First-principles data

[r2SCAN+rVV10 with HSE06 band edges] hexagonal NdGa2(10-11)/hexagonal LiO(10-10) contact (remark: this method failed a lab check: a barrier's change between two metals on one substrate; 4f levels left out): electron injection barrier = 1.84 eV, hole injection barrier = 2.52 eV
[r2SCAN+rVV10 with HSE06 band edges] Cu(111) in contact with Ti-terminated CaTiO3(010): electron injection barrier = 0.377 eV
[HSE06+SOC] Ge/Si0.96875Sn0.03125 heterojunction, (110) orientation, at the in-plane lattice constant of Ge: conduction band step from Ge to Si0.96875Sn0.03125 = -0.419 eV, valence band step from Si0.96875Sn0.03125 to Ge = 0.503 eV, calculated energy gap of Ge = 0.716 eV, calculated energy gap of Si0.96875Sn0.03125 = 0.800 eV
[r2SCAN+rVV10 with HSE06 band edges] tetragonal AlInP2(100) [zincblende (110)]/rhombohedral CdCN2(01-12), lattice match 3: valence band step from CdCN2 to AlInP2 = 1.04 eV, conduction band step from CdCN2 to AlInP2 = -0.375 eV
[r2SCAN with HSE06 band edges] ErSi on Si(110) (remark: 4f levels left out): electron injection barrier = 0.512 eV, hole injection barrier = 0.607 eV; vs observed: ErSi on Si: Schottky barrier for electrons 0.28 eV (film, to inversion layer on p-type Si), Schottky barrier for holes 0.84 eV (p-type substrate)
[r2SCAN+rVV10] hexagonal MnBi(10-10)/cubic Cs2GeF6(110) (remark: this method failed a lab check: work of separation): ideal work of separation = 0.213 J/m^2
[r2SCAN+rVV10 with HSE06 band edges] trigonal SiTe2(10-10)/triclinic HfZrO4(101) [baddeleyite (-101)] contact, lattice match 2 (remark: this method failed a lab check: a barrier's change between two metals on one substrate): electron injection barrier = 2.46 eV, hole injection barrier = 2.91 eV
[r²SCAN] SnGe3 in P-4m2, tetragonal: ΔH_f = 0.05 eV atom⁻¹
[r2SCAN+rVV10] Li4Hg3Sb in I4/mmm, tetragonal: first-step mass gain due to Mg uptake = 1.3 %
[r2SCAN+rVV10 with HSE06 band edges] Co(0001)/monolayer GaS (remark: this method failed a lab check: a barrier's change between two contacts, against spectra): electron injection barrier = 0.635 eV, hole injection barrier = 2.64 eV
[r2SCAN+rVV10] cubic YH2(111)/rhombohedral Bi2Se3(0001) (remark: this method failed a lab check: work of separation): ideal work of separation = 1.06 J/m^2
[r2SCAN+rVV10] P-3m1 HfSe2(0001) on P63/mmc BaAgSb(0001): ideal work of separation = 0.749 J/m^2, closest atomic contact across the interface = 3.15 angstrom, interface dipole (ID) = 3.63 eV
[r2SCAN+rVV10] tetragonal CdZnTe2(100) [zincblende (110)]/hexagonal CdS(10-10): ideal work of separation = 0.319 J/m^2, closest atomic contact across the interface = 2.58 angstrom, interface dipole (ID) = -0.489 eV
[r2SCAN+rVV10 with HSE06 band edges] monoclinic CaGa4O7(100)/rhombohedral Cs2O(0001): valence band step from Cs2O to CaGa4O7 = -3.46 eV, conduction band step from Cs2O to CaGa4O7 = -1.25 eV
[HSE06+SOC] Al0.75Ga0.25N/Al0.25Ga0.75N heterojunction, (10−10) orientation, at the in-plane lattice constant of Al0.9375Ga0.0625N: conduction band step from Al0.75Ga0.25N to Al0.25Ga0.75N = -0.581 eV, calculated energy gap of Al0.75Ga0.25N = 4.98 eV, calculated energy gap of Al0.25Ga0.75N = 3.94 eV
[r2SCAN+rVV10] tetragonal InGaP2(001) [zincblende (100)]/tetragonal Ca2ZnN2(001): ideal work of separation = 1.22 J/m^2, closest atomic contact across the interface = 1.91 angstrom, interface dipole (ID) = 2.93 eV
[r2SCAN+rVV10] cubic BN(110)/cubic GeTe(110): ideal work of separation = 0.304 J/m^2, closest atomic contact across the interface = 3.28 angstrom, interface dipole (ID) = -0.0154 eV
[r2SCAN+rVV10 with HSE06 band edges] P41212 SiO2(101) on R-3m Sr3V2O8(0001): valence band step from Sr3V2O8 to SiO2 = -0.596 eV, conduction band step from Sr3V2O8 to SiO2 = 1.73 eV
[r2SCAN+rVV10] Im-3m Na(110) on P6/mmm TaB2(10-11): ideal work of separation = 1.20 J/m^2, closest atomic contact across the interface = 2.65 angstrom, work function of Na minus that of TaB2 = -1.66 eV
[r2SCAN+rVV10 with HSE06 band edges] rhombohedral Fe2O3(10-11)/cubic YN(100): valence band step from YN to Fe2O3 = -1.75 eV, conduction band step from YN to Fe2O3 = 0.627 eV
[r2SCAN+rVV10 with HSE06 band edges] hexagonal AgCoO2(0001)/trigonal SrGeTeO6(0001): valence band step from SrGeTeO6 to AgCoO2 = 3.08 eV, conduction band step from SrGeTeO6 to AgCoO2 = 0.632 eV
[r2SCAN+rVV10] orthorhombic Mo2C(010)/rhombohedral IrF3(01-12) (remark: this method failed a lab check: work of separation): ideal work of separation = 2.86 J/m^2
[r2SCAN+rVV10] orthorhombic FeSe2(010)/SiO2(100) (I-42d): closest atomic contact across the interface = 1.89 angstrom
[r2SCAN+rVV10] P-3m1 SiTe2(10-10) on C2/m Al2O3(100): closest atomic contact across the interface = 3.21 angstrom, interface dipole (ID) = -0.0280 eV
[r²SCAN] Sb3Y gate electrode on a-HfO2 (remark: a learned potential made the glass): work function of the separated electrode = 3.54 eV, W_sep (unrelaxed) = 1.33 J/m^2
[r2SCAN+rVV10 with HSE06 band edges] tetragonal CuAlS2(110)/cubic HfO2(110): valence band step from HfO2 to CuAlS2 = 3.29 eV, conduction band step from HfO2 to CuAlS2 = 0.994 eV
[r2SCAN+rVV10] Rh(001) in contact with Ca-terminated CaSnO3(010): film–substrate separation = 2.23 angstrom
[r2SCAN+rVV10 with HSE06 band edges] cubic Pb(111)/tetragonal YVO4(100) contact (remark: this method failed a lab check: a barrier's change between two metals on one substrate): electron injection barrier = 0.364 eV, hole injection barrier = 4.09 eV
[r2SCAN+rVV10 with HSE06 band edges] Fm-3m PbS(100) on P63/mmc SrIn2P2(0001), fit 3: valence band step from SrIn2P2 to PbS = -0.176 eV, conduction band step from SrIn2P2 to PbS = -0.735 eV
[r2SCAN+rVV10] cubic Al(111)/trigonal MgBe2N2(0001), lattice match 4 (remark: this method failed a lab check: work of separation): ideal work of separation = 0.827 J/m^2
[r2SCAN+rVV10] tetragonal In(101)/hexagonal Y5Ge3(0001): ideal work of separation = 2.31 J/m^2, closest atomic contact across the interface = 2.83 angstrom, work function of In minus that of Y5Ge3 = 1.56 eV
[r2SCAN+rVV10 with HSE06 band edges] orthorhombic K2Se3(010)/cubic Si(100): valence band step from Si to K2Se3 = -0.554 eV, conduction band step from Si to K2Se3 = -0.186 eV